DFT results

ordered Ge0.5Si0.5O2 (100) surface (space group P-42_1m), slab thickness = 4.3 Å by GGA-PBEsol => conduction band minimum below the vacuum level 5.49 eV
Sn2GeSi (space group R3m) by GGA-PBE => B0 50 GPa
In2Ga3AlN6 (space group Cm) by BLYP => theoretical widest gap in the density of states around EF 1.290 eV, theoretical HOMO-LUMO energy gap ΔEHL 1.290 eV
Sc3Al2N5 (space group R-3m), neutral Sc vacancy (site 2 of 2), 40-atom cell, from the pure elements by GGA-PBE (remark: doubtful: it includes the strain energy of another functional's geometry) => E_f 8.91 eV
RuS2 (space group Pnnm), Co atom occupying a Ru lattice site, 1 out of 8 by GGA-PBE => theoretical widest gap in the density of states around EF 0.239 eV, theoretical HOMO-LUMO energy gap ΔEHL 0.000 eV [lab value: undoped RuS2 (Pa-3): band gap 1.3 eV (indirect)]
FeCoNi (100) surface (space group I4mm), slab thickness = 4.9 Å by GGA-PBEsol => average nearest-neighbor distance ⟨dNN⟩ 2.345 Å, distance between the top and bottom atomic planes of the slab 3.530 Å, minimum atomic pair distance r_min 2.262 Å
Al2InGa3Sb6 (10-10) surface (space group P31m), slab thickness = 6.6 Å by PW91 => ionization potential 4.85 eV
NbZr3O8 (space group Pmm2), neutral missing O atom (site 3 of 6), 24-atom simulation cell by GGA-PBE (remark: doubtful) => electronic DOS in a window of about ±0.4 eV centered on the Fermi energy 0.306 states/eV per atom
ScCu3In2O6 (space group C2/m), N atom occupying an O lattice site (site 1 of 2), 1 out of 18 by HSE => theoretical widest gap in the density of states around EF 1.798 eV, theoretical HOMO-LUMO energy gap ΔEHL 0.298 eV, total spin magnetic moment of the cell 1 μB, highest spin moment of any atom 0.445 μB
GeSi4C4Sn (space group P3m1), N substituting for C (site 1 of 4), 1 in 12 by GGA-PBE => lattice parameter a 3.303 Å, c 14.12 Å, average distance from the impurity site to the 4 nearest atoms 2.003 Å, change in cell volume per atom -0.186 %
Al3As2Sb (11-20) surface (space group P3m1), slab thickness = 4.1 Å by HSE06@PBE => ionization potential 5.82 eV
ordered Ge0.5Si0.5C (space group P3m1), neutral interstitial H, 36-atom simulation cell by HSE06@PBE (remark: doubtful) => theoretical HOMO-LUMO energy gap ΔEHL 0.812 eV